Computed values

HSE06 run on AlCdCuS3 (C2221, orthorhombic) finished: theoretical minimum direct band gap = 2.42 eV
HSE06 run on Sb2F7 (P21/m) finished: theoretical minimum direct band gap = 5.40 eV, theoretical E_gap with SO coupling = 5.35 eV
HSE06 run on pyrite-type CdSe2 finished: theoretical minimum direct band gap = 1.72 eV, theoretical E_gap with SO coupling = 1.47 eV
HSE06 run on RbPt2Se3 (R-3m) finished: theoretical minimum direct band gap = 1.68 eV, theoretical E_gap with SO coupling = 1.53 eV
HSE06 run on Sb2O2S (Pnnm) finished: theoretical minimum direct band gap = 2.05 eV, density ρ = 5.90 g/cm³, decomposition energy (negative if stable) = 139 meV per atom
r2SCAN+rVV10 run on SrGa(HAsO4)(AsO4)·2H2O (P21, monoclinic), spin polarisation off finished: theoretical minimum direct band gap = 4.05 eV
HSE06 run on Br2O8Pr2Zr3 (Pbcn, orthorhombic) (remark: 4f levels left out) finished: theoretical minimum direct band gap = 5.15 eV, theoretical E_gap with SO coupling = 5.03 eV
HSE06 run on zinc pyroarsenate (C2/c, monoclinic) finished: theoretical minimum direct band gap = 4.32 eV, theoretical E_gap with SO coupling = 4.20 eV